Computed values

| Compound | System | Functional | Remark | Result |
|---|---|---|---|---|
| Gd-doped antipolar orthorhombic Pbca Hf₀.₇₅Zr₀.₂₅O₂ with 12.5% Gd on the cation sites and 3.12% charge-compensating O vacancies on the O sites | unstressed, disorder represented by a single Hf₂₁Zr₇Gd₄O₆₂ quasirandom cell | r2SCAN+rVV10 | not checked against measurements; 4f levels left out | computed band gap (counting any defect levels) 4.26 eV |
| NaCl-type GaN with 16.7% Be and 16.7% Si substitution on the cation sublattice | unstressed, disorder represented by a single Ga₃₂Be₈Si₈N₄₈ quasirandom cell | r2SCAN+rVV10 | the same calculation in HSE06 missed its lab check | computed band gap (counting any defect levels) 2.02 eV |
| calcium-doped Hf₀.₅Zr₀.₅O₂ in the polar Pca2_1 phase, Ca on 6.25% of cation sites with compensating V_O on 3.12% of O sites | (001) film, ε_xx = ε_yy = -2%, single SQS cell (Hf₁₅Zr₁₅Ca₂O₆₂) | HSE06 on r2SCAN+rVV10 geometries | not checked against measurements | computed band gap (counting any defect levels) 5.16 eV |
| bilayer of GaSe-type In2SSe (S-In-In-Se from the bottom) on InSe in AbbA BaaB stacking | bottom-up stacking notation, uppercase anions, strained into a commensurate 1×1 cell | HSE06 on r2SCAN+rVV10 geometries | not checked against measurements | computed band gap 1.95 eV |
| CaTiO₃ (perovskite, 8 f.u. cell, 6 Ba in place of Ca, 6 Hf in place of Ti) | stress-free P1 structure, one SQS configuration | HSE06 on r2SCAN+rVV10 geometries | not checked against measurements | computed band gap 4.57 eV |
| BaTiO₃ (perovskite, 8 f.u. cell, 1 Ca in place of Ba, 1 Zr in place of Ti) | SG R3m, 1 SQS cell, unstressed | DFT-PBEsol | not checked against measurements | computed band gap 2.44 eV |
| (Er, F) co-doped anatase TiO₂ (1 Er_Ti + 1 F_O in 16 f.u.) | cell relaxed to zero stress, most favorable configuration found, in space group Pm | HSE06 on r2SCAN+rVV10 geometries | not checked against measurements; 4f levels left out | computed band gap 3.71 eV |
| layered hexagonal (held flat) GaN with Mg on 12.5% of the cation sites and Ge on 12.5% of the cation sites | stress-free, one quasi-random Ga36Mg6Ge6N48 cell | DFT-PBEsol | the same calculation in HSE06 missed its lab check | computed band gap (counting any defect levels) 1.06 eV |
| Sr₅Ti₄O₁₃ in the Ruddlesden-Popper structure with aluminum and niobium dopants on titanium sites (1 Al and 1 Nb in 2 formula units) | lowest-energy configuration found, zero stress, space group C2 | DFT-PBEsol | not checked against measurements | computed band gap 1.89 eV |
| polar orthorhombic (Pca21) Hf0.5Zr0.5O2 with Sn on 6.25% of the cation sites | (111) film at +2% biaxial strain, one quasi-random Hf15Zr15Sn2O64 cell | HSE06 on r2SCAN+rVV10 geometries | not checked against measurements | computed band gap (counting any defect levels) 5.43 eV |
| 2D Si₂SeTe (SnS prototype), top Si+Se, bottom Si+Te | polar input structure, geometry optimized | HSE06 on r2SCAN+rVV10 geometries | not checked against measurements; another form is lower than the polar one | computed band gap 0.95 eV |
| Be-doped wurtzite ZnO with Be on 25% of cation sites | (0001) epitaxial film, biaxial strain of +2%, alloy modelled by one Zn₃₆Be₁₂O₄₈ SQS, spatially uniform P reversal passing through hexagonal BN-like layers | HSE06 on r2SCAN+rVV10 geometries | - | computed band gap (at the transition state) 3.52 eV |
| tetragonal P42/nmc HfO₂ with Sr and Ta substituting 3.12% and 6.25% of the cations, respectively | unstressed, disorder represented by a single Hf₂₉Ta₂SrO₆₄ quasirandom cell | r2SCAN+rVV10 | not checked against measurements; the tetragonal cell is distorted, and is tetragonal only on average | computed band gap (counting any defect levels) 4.28 eV |
| Be-Ge co-doped wurtzite GaN with 25% Be and 25% Ge on the cation sites | unstressed, disorder represented by a single Ga₂₄Be₁₂Ge₁₂N₄₈ quasirandom cell | DFT (LDA) | the same calculation in HSE06 missed its lab check | computed band gap (counting any defect levels) 2.02 eV |
| tetragonal (P42/nmc) ZrO2 with Ga on 9.38% of the cation sites and V on 9.38% of the cation sites | stress-free, one quasi-random Zr26Ga3V3O64 cell | DFT-PBEsol | not checked against measurements; the tetragonal cell is distorted, and is tetragonal only on average | computed band gap (counting any defect levels) 2.26 eV |
| CaTiO₃ (perovskite, 8 f.u. cell, 1 Bi in place of Ca, 1 Sc in place of Ti) | stress-free P1 structure, one SQS configuration | DD-PBE0 on r2SCAN+rVV10 geometries | not checked against measurements | computed band gap 3.49 eV |